{"compound": "Sc3VIr4", "space_group": "R-3m", "method": "LDA", "remark": "doubtful: it includes the strain energy of another functional's geometry", "E_form [eV per atom]": -0.78}
{"compound": "Hf3TiO8", "space_group": "I-42m", "method": "SevenNet-l3i5+D3(BJ) (machine-learned potential)", "E_form [eV per atom]": -3.45}
{"compound": "Ni7Zn3", "space_group": "C2/m", "method": "LDA", "remark": "doubtful: it includes the strain energy of another functional's geometry", "E_form [eV per atom]": -0.19}
{"compound": "CsRb3Gd4Te8", "space_group": "R-3m", "method": "r2SCAN", "E_form [eV per atom]": -1.64}
{"compound": "Nb4Ge2BC", "space_group": "P312", "method": "OFR2", "remark": "doubtful: it includes the strain energy of another functional's geometry", "E_form [eV per atom]": -0.61}
{"compound": "Hf2Co", "space_group": "I4/mcm", "method": "TPSS", "remark": "doubtful: it includes the strain energy of another functional's geometry", "E_form [eV per atom]": -0.30}
{"compound": "Fe3NiSi4", "space_group": "R3", "method": "PBEsol", "E_form [eV per atom]": -0.64}
{"compound": "Ni3AuSn2", "space_group": "P6/mmm", "system": "P6/mmm atomic arrangement with 33% mixed pairs", "method": "mBEEF", "remark": "doubtful: it includes the strain energy of another functional's geometry", "E_form [eV per atom]": -0.18}
{"compound": "PtO", "space_group": "Fm-3m", "method": "MACE-MPA-0 (machine-learned potential)", "E_form [eV per atom]": 0.40, "lab value": "PtO (P42/mmc): formation enthalpy = -71.2 kJ/mol (298 K)"}
{"compound": "Ba4AsTe2Br", "space_group": "I4/mmm", "method": "r²SCAN+D3(BJ)", "remark": "doubtful: it includes the strain energy of another functional's geometry", "E_form [eV per atom]": -2.02}
{"compound": "potassium fluoroselenite", "space_group": "P21/m", "method": "PBEsol", "E_form [eV per atom]": -1.58}
{"compound": "KBaMo6S6", "space_group": "P-6", "method": "optPBE-vdW", "E_form [eV per atom]": -0.99}
{"compound": "Ti5Pt4Al", "space_group": "P4/mmm", "method": "PBEsol", "E_form [eV per atom]": -0.76}
{"compound": "Ti3Ir2PdZnIn2", "space_group": "Amm2", "method": "MACE-MPA-0 (machine-learned potential)", "E_form [eV per atom]": -0.52}
{"compound": "La5Ag4Sn", "space_group": "P4/mmm", "method": "OFR2", "remark": "doubtful: it includes the strain energy of another functional's geometry", "E_form [eV per atom]": -0.35}
{"compound": "La3NiGa5", "space_group": "P-62m", "method": "r2SCAN", "E_form [eV per atom]": -0.64}
{"compound": "Au6In2SnSb", "space_group": "Pmm2", "method": "PET-OMat-S (machine-learned potential)", "E_form [eV per atom]": -0.05}
{"compound": "Cd5Hg3Se6Te2", "space_group": "R3m", "method": "MS-PBEl", "remark": "doubtful: it includes the strain energy of another functional's geometry", "E_form [eV per atom]": -0.40}
{"compound": "SrPtSi3", "space_group": "I4mm", "method": "PET-OMat-S (machine-learned potential)", "E_form [eV per atom]": -0.65}
{"compound": "BaMg2", "space_group": "C2/c", "method": "PBEsol", "E_form [eV per atom]": -0.05, "lab value": "BaMg2 (β): formation enthalpy = -6.3 kJ/mol, or -0.0218 eV/atom"}
{"compound": "Mg5RhZn", "space_group": "P4/mmm", "method": "HSE06", "E_form [eV per atom]": -0.21}
{"compound": "RbKBa2Sb2", "space_group": "P-6m2", "method": "HSE06", "remark": "doubtful: it includes the strain energy of another functional's geometry", "E_form [eV per atom]": -0.92}
{"compound": "Hf3Nb2C3N2", "space_group": "I4/mmm", "method": "HSE06", "E_form [eV per atom]": -1.22}
{"compound": "Hf3Zr2RuN6", "space_group": "P3m1", "method": "HSE06", "E_form [eV per atom]": -1.28}